Simulation summary

[strained cells' levels (r2SCAN, without spin-orbit coupling)] AgInS2 (space group Pna2_1), temperature: 600, bands: hse06, carriers: holes, doping: 19: hole deformation potential Ξh = 2.8 eV